First-principles data

With LDA, we obtain for Li$_{2}$RbCsBr$_{4}$ (Imm2) a volume of 30 Å³/atom.